First-principles data

- Ge1 Hf1 Si3 Ti1 (C2, #5), (100)-oriented surface, 8.6 Å film: DFT (LDA) average nearest-neighbour interatomic distance 2.518 Å, distance between the top and bottom atomic planes of the slab 6.670 Å, closest atom–atom distance 2.419 Å
- La2 N4 O3 Si3 (P-421m, #113), (100)-oriented surface, 3.9 Å film: DFT-PBEsol average nearest-neighbour interatomic distance 1.799 Å, distance between the top and bottom atomic planes of the slab 2.210 Å, closest atom–atom distance 1.635 Å
- Fe2PCl (P4mm), sheet, 3 layers: rev-vdW-DF2 (remark: doubtful) average nearest-neighbour interatomic distance 2.186 Å, distance between the outermost atomic planes 12.47 Å, average layer-to-layer distance 4.998 Å
- chalcopyrite MgGeAs2, (110)-oriented surface, 6.3 Å film: DFT-PBEsol average nearest-neighbour interatomic distance 2.448 Å, distance between the top and bottom atomic planes of the slab 4.972 Å, closest atom–atom distance 2.319 Å